formula & symmetry & system & method & remark & result \\
\hline
clean Ru(0001) & - & reaction RuCp2 → C10H9Ru* + H* (by C-H scission; RuCp2 = bis(cyclopentadienyl)ruthenium) at a full inhibitor layer of acetic acid (bound by AcOH → C2H3O2* + ½ H2; 7.6 per nm²), surface cell area 1.57 nm², p = 10 Pa & transition-state theory on rev-vdW-DF2//r2SCAN+rVV10 & not checked against measurements; from a constrained structure, not a true saddle; the final products' energy is unknown; the inhibitors move aside, over an unknown barrier; with estimated vibrations & log10 of the net rate per site in s⁻¹, ignoring competing reactions (150 °C) -72.7; log10 of the net rate per site in s⁻¹, ignoring competing reactions (250 °C) -58.9; log10 of the net rate per site in s⁻¹, ignoring competing reactions (350 °C) -49.5 \\
Mg + Sr system (two neutral atoms in free space) & - & lowest-energy state found, with respect to the isolated atoms & scalar-relativistic CCSD(T) & not checked against measurements & interaction energy (0.6 Å apart) 550.5 eV; interaction energy (0.7 Å apart) 326.2 eV; interaction energy (0.8 Å apart) 207.1 eV; interaction energy (0.9 Å apart) 140.1 eV; interaction energy (1 Å apart) 98.98 eV; interaction energy (1.1 Å apart) 71.16 eV \\
amorphous InGaZnO$_{4}$ & - & O atom (bonded to 2 In and 1 Ga; 3.98 Å from the defect) at an O vacancy (charge 0; the missing O was bonded to 2 Ga and 1 Zn; nearest metals Ga at 1.3 Å, Zn at 1.9 Å, Ga at 2.5 Å, Ga at 3.1 Å and Zn at 3.4 Å) & HSE06 on r2SCAN geometries & such values missed their lab check; a learned potential made the glass & quadrupole coupling C_Q of ¹⁷O 4.12 MHz \\
(11$\bar{2}$0)-cut slab of B4 (wurtzite, P63mc) ZnO with 10 cationic layers and vacuum on both sides & - & bare slab subjected to a biaxial strain of +2% & r2SCAN+rVV10 & not checked against measurements & mean bond length in cation layer 1 (counted from the surface, mean of both faces) 1.891 Å; mean bond length in cation layer 2 (counted from the surface, mean of both faces) 1.977 Å; mean bond length in cation layer 3 (counted from the surface, mean of both faces) 1.985 Å; mean bond length in cation layer 4 (counted from the surface, mean of both faces) 1.981 Å; mean bond length in cation layer 5 (counted from the surface, mean of both faces) 1.981 Å \\
ion-pair dissociation of gaseous Cu(NH$_{2}$) into Cu⁺ and NH$_{2}$⁻ by electron impact & - & - & ωB97M-V//ωB97X-D3(BJ) & not checked against measurements & thermochemical threshold energy at 0 K 9.60 eV \\
gaseous As(SH)2⁻ & - & singlet, anion of: bis(sulfanyl)arsenic & ωB97X-D3(BJ) & - & zero-point energy 0.517 eV; lowest harmonic wavenumber 152 cm-1; highest harmonic wavenumber 2686 cm-1 \\
ZB Al$_{0.75}$Sc$_{0.25}$N:Mg (Mg on 6.25% of cation sites, compensating V_N on 2.08% of N sites) & - & no applied stress, one SQS realization with cell contents Al$_{33}$Sc$_{12}$Mg$_{3}$N$_{47}$ & GGA-PBEsol & not checked against measurements & lattice constant a 4.513 Å \\
zinc-blende GaP & F$\bar{4}$3m & hydrogen in an interstitial position next to hydrogen in an interstitial position, most stable configuration of each charge state & DD-r2SCAN & not checked against measurements & relaxation volume (charge 0) 6.0 Å³; slope of the formation energy with tensile biaxial strain in the (001) plane (charge 0, minimum over orientations) -48 meV/%; slope of the formation energy with tensile biaxial strain in the (001) plane (charge 0, maximum over orientations) -34 meV/%; slope of the formation energy with tensile strain under uniaxial stress along [110] (charge 0, minimum over orientations) -24 meV/%; slope of the formation energy with tensile strain under uniaxial stress along [110] (charge 0, maximum over orientations) -17 meV/% \\